Calculated properties

| formula | symmetry | case | theory | remark | result |
|---|---|---|---|---|---|
| Ba3HfSn2O9 | P4/mmm | -1% biaxial strain in the (001) plane | GGA-PBE | - | E<sub>strained</sub> − E<sub>unstrained</sub> 3.086 meV atom⁻¹; mean in-plane stress σ<sub>∥</sub> (positive = tensile) -3.197 GPa |
| ordered W<sub>0.5</sub>Mo<sub>0.5</sub>S<sub>1.5</sub>Te<sub>0.5</sub> | P3m1, No. 156 | (0001) in-plane biaxial strain of +0.8% | MACE-MPA-0+D3(BJ) (machine-learned potential) | - | E<sub>strained</sub> − E<sub>unstrained</sub> 1.938 meV atom⁻¹; mean in-plane stress σ<sub>∥</sub> (positive = tensile) 1.992 GPa |
| ordered TlCl<sub>0.5</sub>I<sub>0.5</sub> | - | 2D form, in-plane strain: +6%, biaxial | PET-OMAD-S (machine-learned potential) | - | E<sub>strained</sub> − E<sub>unstrained</sub> 31.75 meV atom⁻¹; mean in-plane 2D stress (positive = tensile) 1.279 N/m |
| Li<sub>5</sub>PS<sub>4</sub>Cl<sub>2</sub> | Amm2, No. 38 | (001) in-plane biaxial strain of -0.5% | PET-OMAD-S (machine-learned potential) | - | E<sub>strained</sub> − E<sub>unstrained</sub> 0.180 meV atom⁻¹; mean in-plane stress σ<sub>∥</sub> (positive = tensile) -0.329 GPa |
| ordered LiTa<sub>0.5</sub>Nb<sub>0.5</sub>O<sub>3</sub> | R-3, No. 148 | +3.6% equibiaxial strain in (0001), other strain components zero | LDA | - | E<sub>strained</sub> − E<sub>unstrained</sub> 26.20 meV atom⁻¹; mean in-plane stress σ<sub>∥</sub> (positive = tensile) 10.41 GPa |
| ordered Ge<sub>0.5</sub>SiSn<sub>0.5</sub>C | Imm2, No. 44 | (010) in-plane biaxial strain of +1.5% | r²SCAN | doubtful | E<sub>strained</sub> − E<sub>unstrained</sub> 5.654 meV atom⁻¹ |
| MnFe<sub>2</sub>Ni<sub>3</sub> | P4/mmm, No. 123 | (001) in-plane biaxial strain of -1.6% | MEAM (force field) | - | E<sub>strained</sub> − E<sub>unstrained</sub> 6.028 meV atom⁻¹; mean in-plane stress σ<sub>∥</sub> (positive = tensile) -5.371 GPa |
| SnSi2O6 | C222 | +2% uniaxial strain along [010] | GGA-PBEsol | - | E<sub>strained</sub> − E<sub>unstrained</sub> 0.940 meV atom⁻¹; stress along the uniaxial loading direction (positive for tension) 1.008 GPa |
| NiAs-type PtSn | P63/mmc | +1% uniaxial strain along [1-100] | MACE-MPA-0 (machine-learned potential) | - | E<sub>strained</sub> − E<sub>unstrained</sub> 0.495 meV atom⁻¹; stress along the uniaxial loading direction (positive for tension) 0.761 GPa |
| FeTi2S4 | C2/m | +3% biaxial strain in the (001) plane, other dimensions held | LDA | - | E<sub>strained</sub> − E<sub>unstrained</sub> 24.89 meV atom⁻¹; mean in-plane stress σ<sub>∥</sub> (positive = tensile) 8.562 GPa |
| L11 PtCu | R-3m | -1% biaxial strain in the (0001) plane | LDA | doubtful | E<sub>strained</sub> − E<sub>unstrained</sub> 3.906 meV atom⁻¹ |
| ordered In<sub>2</sub>S<sub>1.5</sub>Se<sub>1.5</sub> | P2/m, No. 10 | (001) in-plane biaxial strain of -1.5% | r2SCAN+D3(BJ) | - | E<sub>strained</sub> − E<sub>unstrained</sub> 4.813 meV atom⁻¹; mean in-plane stress σ<sub>∥</sub> (positive = tensile) -2.160 GPa |